Simulation summary

orthorhombic SrPb2F6 (Immm, no. 71)
functional: SevenNet-l3i5+D3(BJ) (machine-learned potential)
bulk modulus: 64 GPa

V4GaGe (P4/mmm)
functional: PBEsol
bulk modulus: 184 GPa

orthorhombic ZrIrGe (Pnma, no. 62)
functional: r2SCAN
bulk modulus: 200 GPa

MnFe2Ni (P4mm)
functional: PBEsol
remark: doubtful
bulk modulus: 141 GPa

orthorhombic MnIrCoPb (Imm2, no. 44)
functional: MACE-MPA-0 (machine-learned potential)
bulk modulus: 177 GPa

orthorhombic ordered Ba0.5Sr0.5InP (Imma, no. 74)
functional: r2SCAN
bulk modulus: 35 GPa

trigonal Ti2Mo5CrN8 (P3m1, no. 156)
functional: PET-OMat-S (machine-learned potential)
bulk modulus: 310 GPa

rhombohedral ordered Cd0.25Hg0.75S0.5Te0.5 (R3m, no. 160)
functional: Stillinger-Weber (force field)
bulk modulus: 51 GPa

Mg4Au3In (R-3m)
functional: PBEsol
bulk modulus: 77 GPa

monoclinic Pt4Ag (C2/m, no. 12)
functional: PET-OMat-S (machine-learned potential)
bulk modulus: 206 GPa

monoclinic Hf2PdSi2 (C2/m, no. 12)
functional: PBEsol
bulk modulus: 173 GPa

monoclinic Fe3Pt6MnNi2 (C2/m, no. 12)
functional: PBEsol
remark: not the ground state
bulk modulus: 226 GPa